First-principles data

| formula | space group | functional | undoped Seebeck coefficient at room temperature [μV K⁻¹] | undoped Seebeck coefficient at 600 K [μV K⁻¹] | undoped Seebeck coefficient at 900 K [μV K⁻¹] |
|---|---|---|---|---|---|
| CaAs | P-62m | HSE06 + SOC | -314 | -229 | -200 |